* SnBr2 (tin bromide) in Pnma, no. 62, (001)-plane biaxial strain: -3.6%: rev-vdW-DF2 V/N 30.3 Å³/atom
* AlB3N4 in Imm2, at 4 GPa: r2SCAN+D3(BJ) V/N 9.4 Å³/atom
* ScGe3B3 in R3m: DFT (PBEsol) V/N 16.5 Å³/atom
* NbP (niobium phosphide) in I41md, no. 109: DFT (PBE) V/N 16.0 Å³/atom